Simulation summary

amorphous phase of InGaZnO4 (3 K/ps quench), Zn atom (bonded to 4 O; 3.76 Å from the defect) at interstitial H (charge +1; as a hydroxyl; nearest metals Zn at 2.4 Å, Zn at 2.5 Å, In at 2.7 Å, Ga at 2.7 Å and Zn at 2.8 Å) by HSE06 on r2SCAN geometries (remark: such values missed their lab check; a learned potential made the glass; includes a lasting rearrangement of the glass) -> nuclear quadrupole coupling constant C_Q of ⁶⁷Zn -10.0 MHz